{"formula": "Fe3NiIr2", "sg": "Cmmm", "xc": "r2SCAN with spin–orbit coupling", "magnetocrystalline anisotropy energy per unit volume [MJ/m³]": 0.48, "anisotropy energy E_ani [meV per magnetic atom]": 0.076}
{"formula": "C4H2N2O2STl2", "sg": "No. 14", "xc": "r2SCAN+rVV10 shifted to the HSE06 gap", "direct absorption onset at α = 1 μm⁻¹ [eV]": 3.72, "calculated absorption onset relative to the band gap [eV]": 0.50, "direct absorption onset at α = 10 μm⁻¹ [eV]": 3.85, "α_direct at λ = 589 nm [per μm]": 0.00, "photovoltaic efficiency limit of a 0.5 μm film from direct optical transitions [%]": 0.6}
{"formula": "Y2MgGa9", "sg": "P4/mmm", "xc": "DFT (r2SCAN)", "rigidity modulus [GPa]": 30.1, "Young modulus [GPa]": 78.7, "Poisson's ratio ν": 0.31, "density ρ [g cm⁻³]": 6.14, "bulk modulus (K) [GPa]": 67.8, "universal elastic anisotropy index": 0.03}
{"formula": "Ti5Mo", "sg": "No. 123", "xc": "DFT (r2SCAN)", "average volume per atom [Å3/atom]": 17.1}
{"formula": "CaAu3AlSn", "sg": "No. 15", "xc": "DFT (r2SCAN)", "absorption cross section per particle volume (C_abs/V) for a small sphere immersed in water, 400 to 700 nm [μm²/μm³]": 15, "absorption cross section per particle volume (C_abs/V) for a small sphere immersed in water, 700 to 1350 nm [μm²/μm³]": 3.3}
{"formula": "Na2MnGeSe4", "sg": "No. 82", "xc": "r2SCAN+rVV10", "shortest Ge–Se bond length [Å]": 2.36, "shortest Mn–Se bond length [Å]": 2.51, "shortest Na–Se bond length [Å]": 2.81}
{"formula": "ZrSeSBr2", "sg": "No. 2", "xc": "r2SCAN+rVV10", "average QTAIM atomic volume of Zr [Å3]": 12.7, "average QTAIM atomic volume of Se [Å3]": 29.8, "average QTAIM atomic volume of S [Å3]": 25.8, "average QTAIM atomic volume of Br [Å3]": 33.4}
{"formula": "ZnGa4", "sg": "Fmmm", "xc": "DFT (r2SCAN)", "interband imaginary permittivity ε″ at 3 eV": 4.4, "interband imaginary permittivity ε″ at 5 eV": 1.2}